DFT results

Mg<sub>2</sub>LaZn<sub>4</sub> (I4/mmm, no. 139) was studied in r2SCAN+SOC (remark: doubtful), where its density of states within about 0.2 eV of the Fermi level equals 0.374 states/eV per atom.
Within HSE06, a neutral O interstitial in Ta3Si2 (P4/mbm) (30-atom cell, Si-rich) (remark: doubtful: it includes the strain energy of another functional's geometry) is found to have a formation energy of -1.23 eV.
Within PET-OMAD-S (machine-learned potential), SnGe<sub>5</sub>SSe<sub>5</sub> (Pm, no. 6) is found to have a volume of 22.4 Å³/atom.
Li substituting for Ga (Li<sub>Ga</sub>) in FeCo<sub>5</sub>Ga<sub>2</sub> (I4/mmm, no. 139) (1-in-8 replacement) was studied in r2SCAN+rVV10 (remark: doubtful: it includes the strain energy of another functional's geometry), where its substitution energy equals 0.57 eV.
CaLa<sub>2</sub>CBi (P4/mmm, no. 123) was studied in HSE06, where its bulk modulus equals 61 GPa.
Within PBEsol, Mn<sub>2</sub>Pd<sub>6</sub>Ag (100) (C2/m, no. 12) (film 12.3 angstroms in thickness) (remark: not the ground state) is found to have a magnetic moment of 1.05 μB/atom.
Bi substituting for Si (Bi<sub>Si</sub>) (site 1 of 2) in kyanite (Al<sub>2</sub>SiO<sub>5</sub>) (1-in-4 replacement) was studied in DD-RSH-CAM, where its computed gap between filled and empty levels equals 3.447 eV, its net spin moment of the cell equals 1 μB and its largest spin moment on one atom equals 0.298 μB.
O substituting for F (O<sub>F</sub>) (site 1 of 2) in MgMoF<sub>6</sub> (C2/m, no. 12) (1-in-24 replacement) was studied in HSE06+D3(BJ), where its computed widest gap near the Fermi level equals 2.876 eV, its computed gap between filled and empty levels equals 2.282 eV, its net spin moment of the cell equals 7 μB and its largest spin moment on one atom equals 1.278 μB.